Computed values

Calculations on SrAu2Sn2 [P2_1/m, no. 11] with PBEsol yield an atomic volume of 24.6 Å³/atom.

Calculations on Ir6Zn3AlGa2 [Cmmm, no. 65] with r2SCAN yield an atomic volume of 13.6 Å³/atom.

With HSE06, we obtain for Sc6GeS5 [C2/m] an atomic volume of 18.1 Å³/atom.

Calculations on IrAg2Zn6 [C2/m, no. 12] with SevenNet-l3i5 (machine-learned potential) yield an atomic volume of 15.2 Å³/atom.

Calculations on Ni6SiGe [Fm-3m, no. 225] with PBEsol yield an atomic volume of 10.7 Å³/atom.

With PBEsol, we obtain for Zr3Ru2Si4 [C2/m, no. 12] an atomic volume of 16.1 Å³/atom.

With r2SCAN, we obtain for Y2IrNiZn [Imm2, no. 44] an atomic volume of 19.2 Å³/atom.

Calculations on Al2BiSbO8 [Cmmm, no. 65] with r2SCAN yield an atomic volume of 10.7 Å³/atom.

Calculations on LaPdSi2 [Cmcm, no. 63] with PBEsol yield an atomic volume of 19.1 Å³/atom.

Calculations on LaRuFeP2 [I-4m2, no. 119] with r2SCAN yield an atomic volume of 16.9 Å³/atom.

Calculations on Sc4Te3Se3 [C2, no. 5] with r2SCAN yield an atomic volume of 27.4 Å³/atom.

With PBEsol, we obtain for Mn2Ge [Fmmm, no. 69] an atomic volume of 12.7 Å³/atom.

With HSE06, we obtain for Ta5TiIn2 [I4/mmm, no. 139] an atomic volume of 18.5 Å³/atom.

With r2SCAN, we obtain for Hf3RuPd2 [P4/mmm] an atomic volume of 17.7 Å³/atom.

Calculations on FrLuSe2 [R-3m] with r2SCAN+rVV10 yield an atomic volume of 31.4 Å³/atom.

With r2SCAN, we obtain for BiGaO3 [Pmc2_1, no. 26] an atomic volume of 12.9 Å³/atom.

Calculations on KLiAgVO4 [I-4, no. 82] with r2SCAN yield an atomic volume of 13.7 Å³/atom.

With PBEsol, we obtain for BaAuFeF6 [C2, no. 5] (remark: doubtful: two programs disagree under PBEsol) an atomic volume of 17.1 Å³/atom.

With PBEsol, we obtain for Ca3Mg4 [P6_3/m, no. 176] an atomic volume of 29.6 Å³/atom.

Calculations on Si2GeO6 [Cm, no. 8] with rigid-ion Morse (force field) yield an atomic volume of 9.1 Å³/atom.

Calculations on InGa3BP5 [Cm, no. 8] with PET-OMat-S (machine-learned potential) yield an atomic volume of 20.0 Å³/atom.

Calculations on La5As2P2Sb [C2/m, no. 12] with MACE-MPA-0 (machine-learned potential) yield an atomic volume of 30.0 Å³/atom.

With r2SCAN, we obtain for Sc12Ir2TeSe3 [P-6, no. 174] an atomic volume of 20.7 Å³/atom.

With r2SCAN, we obtain for Ba2HgO2Br2 [C2/m] an atomic volume of 26.6 Å³/atom.

With r2SCAN, we obtain for Cd2AlIn3O8 [R-3m, no. 166] an atomic volume of 13.0 Å³/atom.

Calculations on Pd8TeSe [C2, no. 5] with PBEsol yield an atomic volume of 15.6 Å³/atom.

Calculations on Ba3Sr3ZrO8 [C2/m, no. 12] with rigid-ion Morse (force field) yield an atomic volume of 19.4 Å³/atom.

With HSE06+D3, we obtain for TaNbI6Br2 [C2, no. 5] an atomic volume of 36.1 Å³/atom.

With r2SCAN, we obtain for Ge8SnSi [Cm, no. 8] an atomic volume of 23.6 Å³/atom.

With PET-OMat-S (machine-learned potential), we obtain for NiPt [P3m1, no. 156] an atomic volume of 13.5 Å³/atom.

Calculations on Mg2CoSn [P6_3/mmc, no. 194] with SevenNet-0 (machine-learned potential) yield an atomic volume of 18.2 Å³/atom.

With PBEsol, we obtain for In3Ga2P5 [C2, no. 5] an atomic volume of 23.1 Å³/atom.